First-principles data

We ran PBEsol on HSE06 geometries on the silver interstitial in quartz (SiO$_{2}$) (#154) (+2 charge state, S = 1/2, symmetry close to C2) and found that its sum of Ag atomic spin populations is 0.42 electrons, its sum of O atomic spin populations is 0.58 electrons and its sum of Si atomic spin populations is 0.00 electrons.